Task: estimate the ωB97M-V/C-PCM//B3LYP-D4 result for aqueous Si–Si bond cleavage in Si(SiH3)3-SiH3 (a cluster model of silicon) by H2O with the assistance of H3PO4 (plus 3 explicit H2O, etchant conc. 1 M, proceeding directly with no adduct on a path other than the lowest found) (remark: this method missed its lab check).
Answer: Gibbs free energy of activation ΔG‡ at 25 °C for the greatest climb from the reactants or any previously reached minimum 194.0 kJ mol⁻¹